{"formula": "Cu2YLaO6", "sg": "R32", "xc": "PBEsol", "E_f [eV per atom]": -2.1}
{"formula": "SnWO4", "sg": "Cmmm", "xc": "AM05", "remark": "doubtful: it includes the strain energy of another functional's geometry", "E_f [eV per atom]": -1.6, "expt.": "SnWO4 (phase not stated): formation enthalpy -1163 kJ/mol (298 K)"}
{"formula": "ScLa2Ge2", "sg": "Immm", "xc": "r²SCAN+SOC", "E_f [eV per atom]": -0.9}
{"formula": "Pb6Se2S3", "sg": "C2", "xc": "r2SCAN", "E_f [eV per atom]": -0.5}
{"formula": "GaAlZn2Ag2Te6", "sg": "P1", "xc": "HSE06", "E_f [eV per atom]": -0.5}
{"formula": "NaK2PO4", "sg": "I-4", "xc": "r2SCAN", "E_f [eV per atom]": -2.3}
{"formula": "NbZr2C2N", "sg": "P-3m1", "xc": "vdW-DF-cx", "remark": "doubtful: it includes the strain energy of another functional's geometry", "E_f [eV per atom]": -1.4}
{"formula": "Cd2PAt", "sg": "I-42d", "xc": "PBEsol", "E_f [eV per atom]": -0.3}
{"formula": "Ti2VSiC4", "sg": "P3m1", "xc": "PBEsol", "E_f [eV per atom]": 0.0}
{"formula": "HfYP2", "sg": "R-3m", "xc": "HSE06", "E_f [eV per atom]": -1.6}
{"formula": "Al3In2AsSb4", "sg": "R3m", "xc": "LDA", "remark": "doubtful: it includes the strain energy of another functional's geometry", "E_f [eV per atom]": -0.1}
{"formula": "Cu2LuYTe4", "sg": "P2/m", "xc": "r²SCAN+D3(BJ)-ATM", "E_f [eV per atom]": -1.0}
{"formula": "Ca2VN3", "sg": "C2/c", "xc": "r2SCAN", "E_f [eV per atom]": -1.2}
{"formula": "silver indium telluride", "sg": "I-42d", "xc": "revTPSS", "remark": "doubtful: it includes the strain energy of another functional's geometry", "E_f [eV per atom]": -0.2, "expt.": "formation enthalpy -123 kJ/mol, or -0.3187 eV/atom"}
{"formula": "Ga3MgSr", "sg": "I-4m2", "xc": "revTPSS", "E_f [eV per atom]": -0.4}
{"formula": "half-Heusler RuTaSb", "xc": "r2SCAN", "E_f [eV per atom]": -0.5}